r²SCAN gives SrCaPd4Ge2 (P-6m2) a real part of the dielectric constant at a wavelength of 633 nm of -4.3 and an ε2 at 633 nm of 5.3. r2SCAN+rVV10 gives CsEuAsS3 (P21/c) an elastic tensor component C46 of 0.5 GPa. r²SCAN predicts that BaSrGe2 (Pmc21) has an average interband ε₂ between 800 and 2500 nm of 8.9. Experiment gives LiVO2 (R-3m) a Curie-Weiss temperature of -1800 K (fit above 500 K transition, paramagnetic phase). r²SCAN predicts that LiVO2 (C2/m) has an AFM ordering temperature (TN) of 205 K, a mean-field ordering temperature of 446 K, a Curie–Weiss θ of -139 K, a bandwidth of the spin-wave dispersion of 188 meV and a speed of the fastest magnons of 31 km/s.